[DFT-PBE] InAlNSb (R3m), (11-20) surface, 7.9 Å film: VBM depth below vacuum = 4.55 eV
[PBE0@PBE] scheelite-type NaO₄I(0 0 1), t_film = 11.7 Å: VBM depth below vacuum = 9.94 eV
[DFT (LDA)] AsPS₃ (#14), 2D slab, 4-layer: VBM depth below vacuum = 5.53 eV
[DFT (LDA)] Li₅Cl₃Br₂(112̄0) (#166), t_film = 7.2 Å: VBM depth below vacuum = 6.63 eV
[HSE06@PBE] 4H-PbI₂, 2D slab, 2-layer: VBM depth below vacuum = 6.67 eV
[DFT-r2SCAN] Ga₂AlAs₃(0 1 0) (#44), t_film = 18.1 Å: VBM depth below vacuum = 5.35 eV
[DFT-PBEsol] sapphire (Al₂O₃), (101̄1) surface, t_film = 9.9 Å: VBM depth below vacuum = 7.15 eV
[HSE03] InGa₂As₃(0 1 0) (#44), t_film = 12.5 Å: VBM depth below vacuum = 5.19 eV
[revPBE] Ta₂O₅(0 1 0) (#65), t_film = 13.1 Å: VBM depth below vacuum = 5.21 eV
[rev-vdW-DF2] SnO (#31), 2D slab, 3-layer: VBM depth below vacuum = 5.21 eV [lab value: SnO (P4/nmm): ionisation energy = 4.65 eV (film, p-type, measured in air, photoelectron spectroscopy in air)]
[DFT-PBE] AlN(101̄0), t_film = 8.1 Å: VBM depth below vacuum = 5.74 eV [lab value: AlN (P63mc): ionisation energy = 9.5 eV (air-exposed epitaxial film, unchanged after sputter and anneal, synchrotron ARUPS)]
[DFT-PBE] Y₂Cl₃(0 1 0) (#12), t_film = 5.8 Å: VBM depth below vacuum = 2.96 eV
[DFT-PBEsol] MgCd₂ZnS₄(112̄0) (#156), t_film = 6.0 Å: VBM depth below vacuum = 6.09 eV
[revPBE] Li₂AgCl₃(0 1 0) (#71), t_film = 13.1 Å: VBM depth below vacuum = 5.48 eV
[DFT-PBEsol] Sn₅SeTe₄(112̄0) (#166), t_film = 4.4 Å: VBM depth below vacuum = 4.62 eV
[DFT-PBEsol] TaPO₅(1 0 0) (#129), t_film = 9.7 Å: VBM depth below vacuum = 7.57 eV